Computed values

formula, space group, case, method, density of states within about 0.2 eV of the Fermi level [states/eV per atom]
La₂PtSi₂(010) slab, C2/m, 4.3 Å thin film, HSE06, 0.601